First-principles data

| formula | case | theory | average bond distance between Au and the amine N of the ligand [Å] | mean Au–O(hydroxido) bond length [Å] | number of hydrogen bonds donated to outer-sphere water molecules | no. of H-bonds accepted from outer H₂O |
|---|---|---|---|---|---|---|
| neutral complex [Au(C2H8N2)(OH)] in water | linear, singlet, ligand bound by 1 amine N; ligand, in any protonation state: ethylenediamine | B3LYP-D4/C-PCM with 12 explicit outer waters | 2.064 | 2.026 | 2 | 3 |